Computed values

r2SCAN+U run on FeNb3(PO4)6 in R3 finished: B0 = 67 GPa
r2SCAN run on S2 Sn1 Ti1 in R-3m finished: B0 = 64 GPa
r2SCAN+rVV10 run on Cl6 Pt1 Tl2 in Fm-3m finished: B0 = 25 GPa
r2SCAN run on Al3 Mg1 Pt4 Sr2 in P-4m2 finished: B0 = 97 GPa
r2SCAN run on Au1 Rh3 Zr2 in P-3m1 finished: B0 = 194 GPa
r2SCAN run on B1 Ni3 in Cmcm finished: B0 = 242 GPa
r2SCAN run on Cu2 Ga5 Mg4 in P2/m finished: B0 = 66 GPa
r2SCAN run on Ag3 Cu1 La3 in Imm2 finished: B0 = 53 GPa
r2SCAN+U run on Ge3 Mn2 O8 in C2/m finished: B0 = 165 GPa
r2SCAN run on Au4 Cr1 in I4/m finished: B0 = 144 GPa
r2SCAN+U run on Ca2 Mn1 Nb2 O8 in C2/c finished: B0 = 117 GPa
r2SCAN run on Ni3 Rh1 in I4/mmm finished: B0 = 225 GPa